Formula  Case  Functional  Remark  Initial-state O 1s binding-energy shift (relative to its element's mean in the defect-free film) [eV]  Initial-state O 1s binding-energy shift (relative to the same atom without the defect) [eV]
amorphous InGaZnO_x (In/Ga/Zn molar ratio 3/1/1)  O atom (bonded to 2 In and 1 Ga; 2.76 Å from the defect) at interstitial H (charge -1; as H on metal; nearest metals Zn at 1.7 Å, In at 1.8 Å, Zn at 2.8 Å, Ga at 3.1 Å and In at 3.2 Å)  r²SCAN  not checked against measurements; a learned potential made the glass; usually not the lowest form at this charge; without the cell's charged background, about 0.2 eV higher per unit of positive charge; with the core hole its sign may differ  0.05  -0.33
amorphous In-Ga-O with In:Ga = 2:1  O atom (bonded to 2 In and 1 Ga; 3.53 Å from the defect) at interstitial H (charge -1; as a hydroxyl; nearest metals In at 2.4 Å, Ga at 2.4 Å, In at 2.6 Å, In at 2.6 Å and In at 3.1 Å)  r²SCAN  not checked against measurements; a learned potential made the glass; metals trap two of the electrons, and in HSE06 such forms are almost never as stable as charge +1; includes a lasting rearrangement of the glass; without the cell's charged background, about 0.2 eV higher per unit of positive charge; with the core hole its sign may differ  -0.18  0.13
amorphous InGaZnO_x (In/Ga/Zn molar ratio 10/1/1)  O atom (bonded to 4 In; 3.55 Å from the defect) at an O vacancy holding two H (charge 0; as two H on metals; the missing O was bonded to 2 In and 1 Ga; nearest metals In at 1.8 Å, In at 2.1 Å, Ga at 2.9 Å, In at 3.2 Å and In at 3.5 Å)  r²SCAN  not checked against measurements; a learned potential made the glass; with the core hole its sign may differ  0.17  0.18
amorphous Ga-Zn oxide (Ga:Zn = 1:1)  O atom (bonded to 2 Ga and 1 Zn; to 2 Ga and 2 Zn without the defect; 2.86 Å from the defect) at an O vacancy holding two H (charge 0; as two H on metals; the missing O was bonded to 2 Ga and 1 Zn; nearest metals Ga at 1.7 Å, Ga at 2.9 Å, Ga at 3.1 Å, Zn at 3.6 Å and Ga at 3.7 Å)  r²SCAN  not checked against measurements; a learned potential made the glass; includes a lasting rearrangement of the glass; with the core hole its sign may differ  0.29  -0.24
amorphous Ga-Zn-O with Ga:Zn = 5:1  O atom (bonded to 2 Ga and 1 Zn; 3.68 Å from the defect) at interstitial H (charge +1; as a hydroxyl; nearest metals Ga at 2.4 Å, Ga at 2.4 Å, Ga at 2.4 Å, Ga at 2.5 Å and Ga at 2.9 Å)  r²SCAN  not checked against measurements; a learned potential made the glass; without the cell's charged background, about 0.2 eV higher per unit of positive charge; with the core hole its sign may differ  -0.11  0.14
amorphous InGaZnO_x (In/Ga/Zn molar ratio 3/2/1)  O atom (bonded to 2 In and 2 Ga; 2.54 Å from the defect) at an O vacancy (charge 0; the missing O was bonded to 2 In and 1 Ga; nearest metals In at 1.5 Å, In at 1.8 Å, Ga at 2.2 Å, In at 3.6 Å and Ga at 3.7 Å)  r²SCAN  not checked against measurements; a learned potential made the glass; the structure isn't a minimum in HSE06; with the core hole its sign may differ  0.30  0.49
amorphous InGaZnO_x (In/Ga/Zn molar ratio 1/4/1)  O atom (bonded to 3 Ga; 2.62 Å from the defect) at interstitial H (charge +1; as a hydroxyl; nearest metals Ga at 2.4 Å, Ga at 2.4 Å, Ga at 2.7 Å, In at 3.1 Å and Ga at 3.1 Å)  r²SCAN  not checked against measurements; a learned potential made the glass; without the cell's charged background, about 0.2 eV higher per unit of positive charge; with the core hole its sign may differ  0.46  0.17
amorphous In-Zn oxide (In:Zn = 5:1)  O atom (bonded to 4 In; 3.54 Å from the defect) at an O vacancy (charge +2; the missing O was bonded to 4 In; nearest metals In at 2.4 Å, In at 2.4 Å, In at 2.6 Å, In at 2.7 Å and In at 3.6 Å)  r²SCAN  not checked against measurements; a learned potential made the glass; without the cell's charged background, about 0.2 eV higher per unit of positive charge; with the core hole its sign may differ  0.15  0.06
amorphous In-Ga oxide (In:Ga = 1:2)  O atom (bonded to 2 In and 1 Ga; 3.81 Å from the defect) at interstitial H (charge -1; as a hydroxyl; nearest metals Ga at 2.5 Å, In at 2.7 Å, Ga at 2.8 Å, Ga at 3.0 Å and In at 3.1 Å)  r²SCAN  not checked against measurements; a learned potential made the glass; metals trap two of the electrons, and in HSE06 such forms are almost never as stable as charge +1; without the cell's charged background, about 0.2 eV higher per unit of positive charge; with the core hole its sign may differ  -0.64  -0.03
amorphous InGaZnO_x (In/Ga/Zn molar ratio 2/3/1)  O atom (bonded to 2 In, 1 Ga and 1 Zn; 2.87 Å from the defect) at an O vacancy (charge +2; the missing O was bonded to 2 In, 1 Ga and 1 Zn; nearest metals In at 2.3 Å, Zn at 2.3 Å, In at 2.9 Å, Ga at 2.9 Å and Ga at 3.4 Å)  r²SCAN  not checked against measurements; a learned potential made the glass; without the cell's charged background, about 0.2 eV higher per unit of positive charge; with the core hole its sign may differ  0.31  0.12
amorphous Ga-Zn-O with Ga:Zn = 2:1  O atom (bonded to 2 Ga and 1 Zn; 2.84 Å from the defect) at an O vacancy holding one H (charge -1; as H on metal; the missing O was bonded to 2 Ga and 1 Zn; nearest metals Ga at 1.7 Å, Zn at 2.0 Å, Ga at 2.5 Å, Zn at 3.0 Å and Ga at 3.1 Å)  r²SCAN  not checked against measurements; a learned potential made the glass; metals trap two of the electrons; without the cell's charged background, about 0.2 eV higher per unit of positive charge; with the core hole its sign may differ  0.14  0.11
amorphous Ga-Zn-O with Ga:Zn = 1:2  O atom (bonded to 3 Zn; 2.75 Å from the defect) at an O vacancy with one H 3.8 Å away (charge -1; as H on metal; the missing O was bonded to 2 Ga and 1 Zn; the metals nearest to the vacant site are Zn at 1.7 Å, Ga at 1.8 Å, Zn at 2.1 Å, Zn at 2.4 Å and Zn at 2.8 Å)  r²SCAN  not checked against measurements; a learned potential made the glass; metals trap two of the electrons, and in HSE06 such forms are almost never as stable as charge +1; without the cell's charged background, about 0.2 eV higher per unit of positive charge; with the core hole its sign may differ  -0.78  -0.24
amorphous InGaZnO_x (In/Ga/Zn molar ratio 1/3/6)  O atom (bonded to 1 In, 1 Ga and 1 Zn; 3.60 Å from the defect) at an O vacancy (charge 0; the missing O was bonded to 1 In, 1 Ga and 2 Zn; nearest metals In at 1.6 Å, Ga at 1.9 Å, Zn at 2.1 Å, Zn at 2.1 Å and Zn at 3.5 Å)  r²SCAN  not checked against measurements; a learned potential made the glass; with the core hole its sign may differ  0.19  0.07
amorphous InGaZnO_x (In/Ga/Zn molar ratio 4/1/1)  O atom (bonded to 2 In and 1 Ga; 3.89 Å from the defect) at interstitial H (charge -1; as H on metal; nearest metals Zn at 1.8 Å, In at 1.8 Å, Zn at 3.2 Å, Ga at 3.4 Å and Ga at 3.7 Å)  r²SCAN  not checked against measurements; a learned potential made the glass; usually not the lowest form at this charge; includes a lasting rearrangement of the glass; without the cell's charged background, about 0.2 eV higher per unit of positive charge; with the core hole its sign may differ  0.24  0.04
amorphous-phase Ga2O3  O atom (bonded to 3 Ga; 3.96 Å from the defect) at an O vacancy (charge +2; the missing O was bonded to 3 Ga; nearest metals Ga at 1.6 Å, Ga at 2.1 Å, Ga at 2.2 Å, Ga at 3.1 Å and Ga at 3.3 Å)  r²SCAN  not checked against measurements; a learned potential made the glass; includes a lasting rearrangement of the glass; without the cell's charged background, about 0.2 eV higher per unit of positive charge; with the core hole its sign may differ  0.08  -0.17
amorphous In-Ga-O with In:Ga = 1:1  O atom (bonded to 2 In and 1 Ga; 2.49 Å from the defect) at an O vacancy with one H 3.0 Å away (charge +1; as H on metal; the missing O was bonded to 2 In and 2 Ga; the metals nearest to the vacant site are In at 2.2 Å, Ga at 2.4 Å, Ga at 2.4 Å, In at 2.8 Å and Ga at 3.4 Å)  r²SCAN  not checked against measurements; a learned potential made the glass; without the cell's charged background, about 0.2 eV higher per unit of positive charge; with the core hole its sign may differ  0.28  0.13
amorphous In-Zn oxide (In:Zn = 1:1)  O atom (bonded to 2 In and 2 Zn; 3.24 Å from the defect) at an O vacancy (charge 0; the missing O was bonded to 2 In and 2 Zn; nearest metals In at 1.4 Å, Zn at 1.7 Å, In at 2.6 Å, Zn at 2.7 Å and Zn at 3.0 Å)  r²SCAN  not checked against measurements; a learned potential made the glass; it may ionize in a larger cell; with the core hole its sign may differ  0.32  -0.06
amorphous-phase InGaZnO4  O atom (bonded to 2 In and 1 Ga; 2.56 Å from the defect) at interstitial H (charge +1; as a hydroxyl; nearest metals Ga at 2.6 Å, In at 2.7 Å, In at 2.7 Å, Ga at 3.0 Å and Zn at 3.4 Å)  r²SCAN  not checked against measurements; a learned potential made the glass; includes a lasting rearrangement of the glass; without the cell's charged background, about 0.2 eV higher per unit of positive charge; with the core hole its sign may differ  -0.11  0.05
amorphous In-Ga-O with In:Ga = 1:5  O atom (bonded to 3 Ga; 3.22 Å from the defect) at an O vacancy holding two H (charge 0; as two H on metals; the missing O was bonded to 3 Ga; nearest metals Ga at 1.9 Å, Ga at 2.0 Å, Ga at 2.1 Å, Ga at 3.7 Å and Ga at 3.9 Å)  r²SCAN  not checked against measurements; a learned potential made the glass; with the core hole its sign may differ  0.32  -0.04
amorphous Ga-Zn oxide (Ga:Zn = 1:5)  O atom (bonded to 1 Ga and 3 Zn; 2.76 Å from the defect) at interstitial H (charge -1; as a hydroxyl; nearest metals Zn at 2.3 Å, Zn at 2.3 Å, Zn at 2.4 Å, Zn at 2.6 Å and Zn at 2.9 Å)  r²SCAN  not checked against measurements; a learned potential made the glass; it may ionize in a larger cell; metals trap two of the electrons, and in HSE06 such forms are almost never as stable as charge +1; includes a lasting rearrangement of the glass; without the cell's charged background, about 0.2 eV higher per unit of positive charge; with the core hole its sign may differ  -0.16  -0.03
amorphous InGaZnO_x (In/Ga/Zn molar ratio 1/2/1)  O atom (bonded to 1 In, 2 Ga and 1 Zn; 2.51 Å from the defect) at an O vacancy with one H 3.5 Å away (charge -1; as H on metal; the missing O was bonded to 1 In and 2 Ga; the metals nearest to the vacant site are In at 1.5 Å, Ga at 1.7 Å, In at 2.6 Å, Ga at 2.9 Å and Ga at 3.2 Å)  r²SCAN  not checked against measurements; a learned potential made the glass; metals trap two of the electrons, and in HSE06 such forms are almost never as stable as charge +1; without the cell's charged background, about 0.2 eV higher per unit of positive charge; with the core hole its sign may differ  0.02  -0.08
amorphous In-Zn oxide (In:Zn = 1:3)  O atom (bonded to 3 In; 3.15 Å from the defect) at an O vacancy holding two H (charge 0; as two H on metals; the missing O was bonded to 1 In and 3 Zn; nearest metals In at 2.0 Å, Zn at 2.1 Å, Zn at 2.1 Å, Zn at 2.3 Å and In at 3.3 Å)  r²SCAN  not checked against measurements; a learned potential made the glass; with the core hole its sign may differ  -0.28  0.03
amorphous InGaZnO_x (In/Ga/Zn molar ratio 1/3/2)  O atom (bonded to 4 Zn; to 1 Ga and 3 Zn without the defect; 2.18 Å from the defect) at an O vacancy holding two H (charge +2; as one H on metal and a hydroxyl; the missing O was bonded to 2 Ga and 2 Zn; nearest metals Zn at 1.5 Å, Ga at 1.9 Å, Zn at 2.2 Å, Ga at 2.3 Å and Ga at 3.3 Å)  r²SCAN  not checked against measurements; a learned potential made the glass; without the cell's charged background, about 0.2 eV higher per unit of positive charge; with the core hole its sign may differ  -0.88  -0.44